Calculations on Sc3Cu2Cd in P4/mmm, no. 123 with r²SCAN yield a formation enthalpy of -0.28 eV/atom.
With r2SCAN+U, we obtain for CePu2O6 in P-3m1, no. 164 a formation enthalpy of -3.67 eV/atom.
Calculations on Sc3Cu2Al4 in C2/m, no. 12 with r²SCAN yield a formation enthalpy of -0.46 eV/atom.
Calculations on PbC4N6 in Pnma, no. 62 with r²SCAN yield a formation enthalpy of 0.29 eV/atom.
Calculations on Er3Ir4Ge13 in Pm-3n with r²SCAN yield a formation enthalpy of -0.50 eV/atom.
With r²SCAN, we obtain for YIr5Si2 in Immm, no. 71 a formation enthalpy of -0.74 eV/atom.
With r²SCAN, we obtain for Zr2Nb in C2/m a formation enthalpy of 0.07 eV/atom.
Calculations on Li4CaIn8 in I4/mmm, no. 139 with r²SCAN yield a formation enthalpy of -0.34 eV/atom.